DFT results

According to transition-state theory on optB88-vdW//r2SCAN+rVV10, MoCl5 adsorbed on a full inhibitor layer of 1-hexyne (bound by BuCCH → C6H9* + ½ H2; 5.9 per nm²), less one molecule per cell, on clean Mo(110) (surface cell area 1.54 nm², p = 10 Pa) (remark: not checked against measurements; it binds more strongly between the inhibitors; the adsorbed precursor is ionized, so this holds only at about one per cell; with estimated vibrations) has a log10 of the fractional coverage of physisorbed or chemisorbed intact molecules in equilibrium with the gas at 400 °C, not counting reactions of -3.7.

According to LC-ωPBE-D3(BJ)/SMD//B3LYP-D4 with no outer waters, the aqueous conversion of [Cu(C7H5O2)(H2O)2] (T-shaped, singlet, ligand bound by 1 carboxyl O) to [Cu(C7H5O2)(H2O)3] (seesaw, singlet, ligand bound by 1 carboxyl O) (balanced by liquid water; ligand, in any protonation state: benzoate) (remark: not checked against measurements) has a ΔG⦵ at 25 °C of 10.1 kJ mol⁻¹.

At the r2SCAN+rVV10 level, the reaction [C6H4N3]* + MoO2Cl2 → Cl* + [C6H4N3]MoO2Cl* at a full inhibitor layer of benzotriazole (bound by benzotriazole → C6H4N3* + ½ H2; 5.0 per nm²), less one molecule per cell, on clean TiN(100) (1.78 nm² supercell) (remark: an unconfirmed saddle) shows a reacting Mo–N bond distance at the saddle point of 3.00 Å, a reacting Cl–Ti bond distance at the saddle point of 3.02 Å, a reacting Mo–Cl bond distance at the saddle point of 2.44 Å and a reacting N–Ti bond distance at the saddle point of 2.32 Å.

At the r2SCAN+rVV10 level, an F atom (in F4HMoO; bonded to Mo; one of 2 alike) of the adsorbed product of the step O-MoF5* + H2O → O-MoF4(OH)* + HF (earlier: MoF6 binds at O-H and loses F as HF) on hydroxylated m-HfO2(-111) slab with 2.3 singly coordinated and 2.3 bridge-bonded OH groups per nm² of surface (adsorption density 0.76 nm⁻²) (remark: the product may have lower forms) shows a F-Mo bond distance of 1.88 Å and a height above the topmost non-hydrogen atom of the adsorbate-free surface of 2.4 Å.

At the optB88-vdW//rev-vdW-DF2 level, the fragmentation of adsorbed Si2H6 into adsorbed SiH3SiH2 and one hydrogen adatom on the Si-terminated (111) face of C54 TiSi2 precovered with bromine at an areal density of 8.8 atoms/nm² (surface cell area 1.36 nm²) (remark: the same calculation in rev-vdW-DF2 missed its lab check on clean surfaces' barriers; the layer has a lower arrangement that the search missed; the surface itself rearranges; the search may have missed a lower arrangement of the layer; may include a further rebuilding of the surface; the layer is metastable; it binds differently on the clean surface) shows a difference in gas-referenced transition-state energy between the covered and clean surfaces (covered − clean) of 1.64 eV.

According to r²SCAN, face-centered cubic Ir(111) with one adsorbed Cl atom in each surface cell (slab supercell with a 102 Å² surface area per side) (remark: not checked against measurements) has a fraction of reflected electrons with conserved in-plane wavevector of 0.76 and a fraction of electrons reflected into a different band of 0.44.

At the rev-vdW-DF2 level, the reaction Ru(dmbd)(CO)2* → Ru(CO)2* + dmbd* on Al-terminated RuAl(100) (dmbd: 2,3-dimethylbutadiene) (remark: this method puts whole depositions too far uphill) shows a ΔE of reaction with adsorbates at infinite separation of -0.71 eV.

At the rev-vdW-DF2 level, HfCl4 adsorbed on clean cubic TaN(100) (distorted) (undissociated, 0.65 molecules/nm²) (remark: the same calculation in r2SCAN+rVV10 missed its lab check; the thin slab distorts; the surface is metastable, as it has a lower form) shows a ΔE_ads (negative means binding) of -3.69 eV.

At the r²SCAN level, boron at the coherent Rh(111)//Ru(0001) interphase boundary (Rh-site substitution 1.9 Å from the interfacial plane, one impurity atom per 0.75 nm², supercell of 1:1 surface unit cells, 0° in-plane rotation, -0.6% and -0.6% strain applied to Ru) (remark: not checked against measurements; an idealized interface, with no sites tried inside the Ru; the solute relaxes over 1 Å off that site) shows a ΔE_seg from a bulk Rh interstitial site (negative = attractive) of 1.49 eV.

At the transition-state theory on r2SCAN+rVV10 level, the reaction HfCp2Me2 → Hf(C5H5)2Me* + Me* (HfCp2Me2 = bis(cyclopentadienyl)dimethylhafnium) on amorphous Al2O3 with 7.2 OH per nm² (1.11 nm² cell, gas at 10 Pa) (remark: this method missed its lab check on sticking probabilities; includes a surface proton's move; one patch of a glass that a learned potential made; other bonds change too; the product can fall back, so it assumes a further step that takes 1 s; the slab has a lower form; with estimated vibrations) shows a log10 of the net turnover frequency in s⁻¹ at 150 °C, neglecting competing reactions of -5.4, a log10 of the net turnover frequency in s⁻¹ at 250 °C, neglecting competing reactions of -4.9, a log10 of the net turnover frequency in s⁻¹ at 350 °C, neglecting competing reactions of -4.6 and a log10 of the net turnover frequency in s⁻¹ at 450 °C, neglecting competing reactions of -5.5.

According to r²SCAN, an O atom (bonded to 3 In and 1 Zn; 3.05 Å from the defect) at an O vacancy (charge 0; the missing O was bonded to 3 In; nearest metals In at 1.6 Å, In at 2.0 Å, In at 2.3 Å, In at 3.6 Å and In at 3.6 Å) in amorphous oxide of In and Zn in the atomic ratio 2:1 (remark: not checked against measurements; a learned potential made the glass; it may ionize in a larger cell; with the core hole its sign may differ) has an O 1s BE shift (initial state only) vs. mean O BE of the defect-free film of -0.06 eV and an O 1s binding energy shift in the initial-state approximation, relative to the same atom without the defect of 0.16 eV.

At the transition-state theory on r2SCAN+rVV10 level, the etch step (*Si)3SiBr + H2O(g) → (*Si)2SiBr(OH) + *SiH (H2O breaking the Si-Si back bond) on Si(111), with one Br on each top Si atom (1.15 nm² cell) (remark: this method missed its lab check on barriers; a higher saddle may lie on the way) shows a base-10 logarithm of the reaction rate in s⁻¹ per unoccupied site, starting from the gaseous reactant at 1 Torr and 25 °C of -41.1, a base-10 logarithm of the reaction rate in s⁻¹ per unoccupied site, starting from the gaseous reactant at 1 Torr and 250 °C of -22.7 and a base-10 logarithm of the reaction rate in s⁻¹ per unoccupied site, starting from the gaseous reactant at 1 Torr and 600 °C of -12.8.

According to LAK on r2SCAN geometries, an O atom (bonded to 2 In and 1 Ga; 2.99 Å from the defect) at interstitial H (charge -1; as a hydroxyl; nearest metals Ga at 2.4 Å, Ga at 2.5 Å, Ga at 2.5 Å, Ga at 2.7 Å and In at 3.3 Å) in amorphous In-Ga-Zn-O (In:Ga:Zn = 1:3:2) (remark: such values missed their lab check; a learned potential made the glass; it may ionize in a larger cell; metals trap two of the electrons, and in HSE06 such forms are almost never as stable as charge +1; the sign means little, as η is near 1) has a ¹⁷O C_Q of 4.61 MHz.

At the r2SCAN+rVV10 level, O-doped wurtzite Al0.83Sc0.17N with O on 12.5% of anion sites and charge-compensating vacancies on 4.17% of cation sites (zero stress, one Al38Sc8N42O6 special quasirandom structure (SQS)) shows an O effective coordination number of 2.8 and an average bond length of O of 1.835 Å.

According to r2SCAN with HSE06 band edges, an interstitial P atom in B4C (#8) (remark: a lower state may be missing; an unsure finite-size correction; the host's gap may be too narrow) has a (+3/+2) thermodynamic transition level above the valence band edge of 0.50 eV and a (+3/+2) thermodynamic transition level below the conduction band edge of 3.29 eV.

According to transition-state theory on rev-vdW-DF2//r2SCAN+rVV10, the reaction Ru(cymene)(chd) → Ru(cymene)* + chd* (Ru(cymene)(chd) = (1,3-cyclohexadiene)(p-cymene)ruthenium) at a full inhibitor layer of acetic acid (bound by AcOH → C2H3O2* + ½ H2; 7.6 per nm²) on clean Ru(0001) (surface cell area 1.57 nm², p = 10 Pa) (remark: not checked against measurements; a surface atom is drawn up, over an unknown barrier; from a constrained structure, not a true saddle; the inhibitors move aside, over an unknown barrier; with estimated vibrations) has a log10 of the forward rate constant from the adsorbed state (s⁻¹) at 250 °C of -54.0.

At the RPBE//r2SCAN+rVV10 level, the removal of one surface atom as AlF3(g) on F-covered Al(110) at a coverage of 17.8 F atoms/nm², starting from the clean surface (0.90 nm² surface cell) (remark: not checked against measurements; a rebuilt layer, which a real surface needn't reach; an upper bound) shows an E_removal (easiest site found, any ligands from the surface) of 2.19 eV.

According to r2SCAN+rVV10, one HCl molecule in densified vitreous SiO2 (bottleneck of one cell, ring = 7 Si + 7 O, d(bottleneck center–nearest atom) = 1.89 Å in the unperturbed host, guest–host d_min = 1.53 Å for H···O) (remark: not checked against measurements; the glass is a bond-switching model; for the intact gas, which may also react with the glass) has an activation energy of permeability (peak of the lowest-barrier path across the glass, gas-phase reference) of 2.51 eV, an overall diffusion barrier along the optimal minimum-energy path (MEP) through the glass, referenced to the lowest-energy site of 2.59 eV and a ΔE_ZPE for the barrier to permeation of 0.08 eV.

According to r2SCAN+rVV10//rev-vdW-DF2, CH2C* + O* → CHC* + OH* on Cu(111) (remark: not checked against measurements) has a ΔE of reaction with adsorbates at infinite separation of -0.42 eV.

According to HSE06 on r2SCAN geometries, an O atom (neighbours Ga at 1.82 Å (which has 4 O), In at 2.21 Å (4 O), In at 2.24 Å (6 O); 4.9 Å from the defect) at an O vacancy holding one H (charge 0; as H on metal; the missing O was bonded to 1 In and 2 Ga; nearest metals Ga at 1.9 Å, Ga at 1.9 Å, Zn at 3.0 Å, Ga at 3.1 Å and Ga at 3.2 Å) in amorphous In-Ga-Zn-O (In:Ga:Zn = 1:2:1) (remark: a learned potential made the glass; this form is never the stable one in HSE06) has a s-orbital spin population in the atom's PAW sphere of 0.007 electrons and an on-site p spin magnetisation within the PAW radius of 0.048 electrons.

At the r2SCAN+rVV10 level, a shorted capacitor of wurtzite Al0.67Sc0.33N (0001) between Pt(111) electrodes (8 cation planes thick, ordered alloy with zigzag chains of the rarer cation, fcc Pt strained to fit the film, abrupt single-domain model, with 1/3 N removed for each outermost cation at its top interface) (remark: not checked against measurements; such voltages were far off in lab checks, mostly with the wrong sign) shows a built-in voltage Vbi (top minus bottom electron barrier, D = 0) of -0.99 V.

According to r²SCAN, P on N's site next to interstitial Ga in wurtzite GaN (P63mc) (charge +3) (remark: such values missed their lab check, which had only other elements) has a Ga 2p initial-state CLS (binding-energy scale, perfect-crystal reference) of one atom at a distance of 1.2 Å from the defect centre of 3.04 eV, an initial-state contribution to the Ga 2p XPS binding-energy shift from the pristine crystal, averaged over 2 atoms 2.0 Å from the defect centre of 2.08 eV, a Ga 2p initial-state CLS (binding-energy scale, perfect-crystal reference) of one atom at a distance of 2.7 Å from the defect centre of 1.93 eV, an initial-state Ga 2p BE shift vs. pristine bulk (one atom at 3.0 Å from the defect center, lower-valued of 2 distinct environments there) of 1.22 eV, an initial-state Ga 2p core-level shift (CLS, binding-energy scale) from pristine bulk for one atom in the shell 3.0 Å from the defect center, higher in value of the shell's 2 site classes of 1.83 eV and a Ga 2p initial-state CLS (binding-energy scale, perfect-crystal reference) of one atom at a distance of 3.3 Å from the defect centre of 1.20 eV.

At the DD-PBE0 level, F on O's site in amorphous InGaZnO4 (Fermi level at the conduction band minimum, against ½F2 and ½O2) (remark: a learned potential made the glass; not checked against measurements; some sites trap no further electrons) shows a standard deviation of the formation energy over sites, charge state +1 of 0.32 eV.

At the ωB97X-D3(BJ) level, gaseous CoBr2⁻ (triplet, anion of: cobalt dibromide) shows a harmonic vibrational frequency of mode 1 of 4 (ascending order) of 78 1/cm, a harmonic vibrational frequency of mode 2 of 4 (ascending order) of 79 1/cm, a harmonic vibrational frequency of mode 3 of 4 (ascending order) of 178 1/cm and a harmonic vibrational frequency of mode 4 of 4 (ascending order) of 324 1/cm.

At the CCSD(T)//ωB97X-D3(BJ) level, dissociative electron attachment to gas-phase TaF2(NH2) yielding F⁻ and TaF(NH2) (remark: not checked against measurements; a ground state's spin is unsure) shows a thermochemical reaction threshold ΔE(0 K) of 3.22 eV.

According to RPBE-D3//r2SCAN+rVV10, thiophene adsorbed on 4H-SiC(0001), with one OH on each top Si atom (undissociated, 1.02 molecules/nm²) (remark: not checked against measurements; an idealized termination) has a ΔE_ads (negative means binding) of -0.38 eV.

According to r²SCAN, a Ga atom (bonded to 5 O; 3.94 Å from the defect) at an O vacancy (charge 0; the missing O was bonded to 2 In and 2 Ga; nearest metals Ga at 1.5 Å, Ga at 1.7 Å, In at 2.3 Å, In at 2.4 Å and Ga at 3.4 Å) in amorphous In-Ga-Zn-O (In:Ga:Zn = 4:1:1) (remark: not checked against measurements; a learned potential made the glass; the structure isn't a minimum in HSE06; with the core hole its sign may differ) has a Ga 1s BE shift (initial state only) vs. mean Ga BE of the defect-free film of -0.13 eV and a Ga 1s binding energy shift in the initial-state approximation, relative to the same atom without the defect of 0.06 eV.

According to a collision-limit estimate on ωB97M-V//PBE0-D3(BJ), the gas-phase reaction [Zn(SMe)2]2 → 2 Zn(SMe)2 (remark: not checked against measurements) has a common logarithm of an upper bound on the high-pressure-limit rate constant in s⁻¹ at 200 °C of 4.8, a common logarithm of an upper bound on the high-pressure-limit rate constant in s⁻¹ at 300 °C of 7.3 and a common logarithm of an upper bound on the high-pressure-limit rate constant in s⁻¹ at 400 °C of 9.1.

At the LAK on r2SCAN geometries level, an O atom (bonded to 4 Ga; 3.49 Å from the defect) at interstitial H (charge -1; as a hydroxyl; nearest metals Ga at 2.0 Å, Ga at 2.5 Å, Ga at 2.5 Å, Ga at 3.1 Å and Ga at 3.7 Å) in a-Ga2O3 (remark: such values missed their lab check; a learned potential made the glass; metals trap two of the electrons, and in HSE06 such forms are almost never as stable as charge +1; the sign means little, as η is near 1) shows a ¹⁷O C_Q of -2.90 MHz.

According to PBE0-D3(BJ)/SMD//B3LYP-D4, the aqueous SiF3-OSi(OH)2F + HF + H3O⁺ reaction (Si–O cleavage, SiO2 cluster model) (extra explicit H2O: 3, etchant: 1 mol/L, preassociated, mechanism: associative) (remark: this method missed its lab check; the change with temperature is unreliable) has a common logarithm of the transition-state theory (TST) rate per bond per second with 1 molar pre-associated etchant at 80 °C of 3.3.

At the r2SCAN on PBEsol geometries level, N randomly substituted for C in TiC (#225) (concentration 6% on the carbon sublattice, 2.9 per 100 sites overall) shows a DOS at EF of 0.14 states/(eV atom).

At the optB88-vdW//r2SCAN+rVV10 level, MoO2Cl2 adsorbed on a full inhibitor layer of acetic acid (bound by AcOH → C2H3O2* + ½ H2; 6.8 per nm²) on bare Co(0001) (1.47 nm² cell) (remark: not checked against measurements; the adsorbed precursor is ionized, so this holds only at about one per cell) shows a molecular adsorption energy (negative if bound) of -0.74 eV.